DFT results

monoclinic Rb$_{2}$Ti$_{6}$O$_{13}$ in C2/m, neutral O self-interstitial, vs. pure elements, 42 atoms/cell / SevenNet-l3i5 (machine-learned potential) / defect formation energy: 1.3 eV
tetragonal Mg$_{2}$Pd in I4$_{1}$/amd, neutral Pd vacancy defect, supercell of 48 atoms, under magnesium-rich conditions / DFT-PBEsol / defect formation energy: 0.3 eV
tetragonal Al$_{5}$P$_{4}$Sb in I$\bar{4}$, neutral Sb vacancy defect, vs. pure elements, 40 atoms/cell / DFT-r2SCAN / defect formation energy: 3.9 eV
orthorhombic Pt$_{2}$Co$_{5}$Cu in Cmmm / DFT-PBEsol / volume: 12 Å³ per atom